Calculations on LaMgSi (I4/mmm, tetragonal) with r2SCAN+rVV10 yield a bulk modulus B of 59 GPa.